compound	symmetry	method	result
Ba-Pd-Pt compound Ba7Pd4Pt	Cm	r2SCAN meta-GGA	elastic constant (C44) 5.3 GPa; elastic constant (C55) 10.7 GPa; elastic constant (C66) 16.0 GPa; elastic constant (C15) -0.9 GPa; elastic constant (C25) 0.3 GPa; elastic constant (C35) 0.8 GPa
C4H8CdO6	P21/c	r2SCAN+rVV10	elastic constant (C11) 53.0 GPa; elastic constant (C12) 28.0 GPa; elastic constant (C13) 24.2 GPa; elastic constant (C22) 40.3 GPa; elastic constant (C23) 14.9 GPa; elastic constant (C33) 27.6 GPa
Na2S2O8	P-1	r2SCAN meta-GGA	elastic constant (C44) 22.5 GPa; elastic constant (C55) 23.2 GPa; elastic constant (C66) 21.3 GPa; elastic constant (C14) 2.1 GPa; elastic constant (C15) -3.4 GPa; elastic constant (C16) 3.5 GPa
La-Rh-Pt compound La2RhPt	P21/m	r2SCAN meta-GGA	elastic constant (C46) 4.4 GPa
C6H6NBr	P21/m	r2SCAN+rVV10	elastic constant (C11) 38.0 GPa; elastic constant (C12) 0.5 GPa; elastic constant (C13) 5.6 GPa; elastic constant (C22) 18.6 GPa; elastic constant (C23) 2.9 GPa; elastic constant (C33) 30.3 GPa
rubidium lithium niobium sulfide (Rb2LiNbS4)	P-1	r2SCAN+rVV10	elastic constant (C11) 38.9 GPa; elastic constant (C12) 8.0 GPa; elastic constant (C13) 7.6 GPa; elastic constant (C22) 45.2 GPa; elastic constant (C23) 17.4 GPa; elastic constant (C33) 41.4 GPa
Ta4CS5	C2/m	r2SCAN meta-GGA	elastic constant (C11) 176 GPa; elastic constant (C12) 29.2 GPa; elastic constant (C13) 28.5 GPa; elastic constant (C22) 250 GPa; elastic constant (C23) 68.3 GPa; elastic constant (C33) 191 GPa
Ca3Pd3Ge2	Pnma	r2SCAN meta-GGA	elastic constant (C44) 29.5 GPa; elastic constant (C55) 25.8 GPa; elastic constant (C66) 27.3 GPa
Ta2Nb5Ni6	R-3m	r2SCAN meta-GGA	elastic constant (C11) 359 GPa; elastic constant (C12) 148 GPa; elastic constant (C13) 143 GPa; elastic constant (C33) 366 GPa; elastic constant (C44) 77.8 GPa; elastic constant (C14) 2.7 GPa
Sc12Co6Ga	Im-3	r2SCAN meta-GGA	elastic constant (C11) 129 GPa; elastic constant (C12) 49.4 GPa; elastic constant (C44) 41.3 GPa
Sc-Co-Pt compound Sc6Co2Pt	Immm	r2SCAN meta-GGA	elastic constant (C44) 31.3 GPa; elastic constant (C55) 36.0 GPa; elastic constant (C66) 42.3 GPa
Ba2Zn3Sb2O2	I4/mmm	r2SCAN meta-GGA	elastic constant (C11) 122 GPa; elastic constant (C12) 52.5 GPa; elastic constant (C13) 36.7 GPa; elastic constant (C33) 69.6 GPa; elastic constant (C44) 21.8 GPa; elastic constant (C66) 48.4 GPa